HSE06-D3//r2SCAN+rVV10 gives C2F6 on hydroxylated α-cristobalite SiO2(101) with 4.9 Q3 silanols per nm² (intact molecule, surface coverage 0.61 nm^-2) (remark: the same calculation in r2SCAN+rVV10 missed its lab check) an E_ads (negative for stable adsorption) of -0.22 eV.